DFT-PBEsol predicts that monoclinic ordered SrS0.25Se0.75 (P2/c, No. 13) has a transverse sound velocity v_t of the polycrystalline aggregate of 2.618 km s⁻¹ and a Debye temperature from elastic wave velocities of 281.3 K. PET-OMat-S (machine-learned potential) predicts that tetragonal Cd1 Hg1 Te4 Zn2 (I-4, No. 82) has a transverse sound velocity v_t of the polycrystalline aggregate of 1.701 km s⁻¹ and a Debye temperature from elastic wave velocities of 176.6 K.